Si3C2Ge (#156); PET-OMat-S (machine-learned potential); second-order elastic constant C44 43.51 GPa
intermetallic RuCo (#166), under +5.4% shear between [11-20] and [1-100]; WC (remark: not the ground state); magnetization M 0.41 μ_B/atom
SrGa2 (strontium digallide) (#191); GGA-PBEsol; vt (polycrystal) 2.611 km s⁻¹; Debye temperature ΘD from the average sound velocity 293.8 K
TiWCo4 (F-43m), -3% uniaxial strain along [110]; MACE-MPA-0 (machine-learned potential); total energy per atom referenced to zero strain 7.969 meV atom⁻¹; σ (uniaxial, tension positive) -6.975 GPa